DFT results

- corundum (alumina), nitrogen–vacancy complex (NO–VO), net spin 0 μB at charge +1 and 1 μB at charge 0: DD-r2SCAN (remark: such values missed their lab check) vertical optical emission energy, conduction band to defect, charge +1 before capture 3.40 eV, vertical excitation energy from the defect level to the CBM, initial charge state 0 6.57 eV, vertical luminescence energy for valence-band hole capture, initial defect charge 0 3.58 eV, vertical absorption energy for exciting a valence band electron to the defect at charge +1 6.75 eV